MgP8Si4Zn3 (P-4) by r2SCAN+rVV10 -> modulus of elasticity in shear 52 GPa, Young's modulus 132 GPa